We ran harmonic transition-state theory on r²SCAN+rVV10//rev-vdW-DF2 on SiH2(CH3)2* dissociation to SiH(CH3)2* + H* at the (0001) surface of cobalt (remark: the same calculation in rev-vdW-DF2 missed its lab check on barriers; it probably has a faster way to split; no saddle was found on the path; further bonds break past the saddle) and found that its log₁₀ of the forward rate constant k_f (s⁻¹) at 200 °C is 12.9, its log₁₀ of the forward rate constant k_f (s⁻¹) at 300 °C is 13.0, its log₁₀ of the forward rate constant k_f (s⁻¹) at 400 °C is 13.1, its log10 k_b (s⁻¹ per site, unit coverages) at 300 °C is -1.7 and its log10 of the reactive sticking coefficient at 300 °C is 0.0. When the reaction Rh(acac)(cod)* → Rh(cyclo[CCH2CH2CHCHCH2CH2CH])(acac)* + H* on Rh(100) (acac: acetylacetonate, cod: 1,5-cyclooctadiene) is calculated with harmonic transition-state theory on RPBE//rev-vdW-DF2, the log₁₀ of the forward rate constant k_f (s⁻¹) at 200 °C is 11.6, the log₁₀ of the forward rate constant k_f (s⁻¹) at 300 °C is 11.8, the log₁₀ of the forward rate constant k_f (s⁻¹) at 400 °C is 11.9, the log10 k_b (s⁻¹ per site, unit coverages) at 300 °C is 7.4 and the log10 of the reactive sticking coefficient at 300 °C is -7.7. When the elementary step MoOBr* + * → MoO* + Br* on Mo5Si3(110) with Si termination is calculated with harmonic transition-state theory on r²SCAN+rVV10//rev-vdW-DF2 (remark: the same calculation in rev-vdW-DF2 missed its lab check on barriers; the barrier may be too low, as DFT didn't follow the whole path), the log₁₀ of the forward rate constant k_f (s⁻¹) at 200 °C is -1.4, the log₁₀ of the forward rate constant k_f (s⁻¹) at 300 °C is 1.2, the log₁₀ of the forward rate constant k_f (s⁻¹) at 400 °C is 3.0 and the log10 k_b (s⁻¹ per site, unit coverages) at 300 °C is 3.0. When CH3CH(CH3)O(a) → CH3CH(CH2)O(a) + H(a) on Ti5Si3(0001)-Si/Ti is calculated with harmonic transition-state theory on RPBE//rev-vdW-DF2 (remark: the program warned about an electronic state; further bonds break past the saddle), the log₁₀ of the forward rate constant k_f (s⁻¹) at 200 °C is 1.7, the log₁₀ of the forward rate constant k_f (s⁻¹) at 300 °C is 3.5, the log₁₀ of the forward rate constant k_f (s⁻¹) at 400 °C is 4.8 and the log10 k_b (s⁻¹ per site, unit coverages) at 300 °C is 0.3.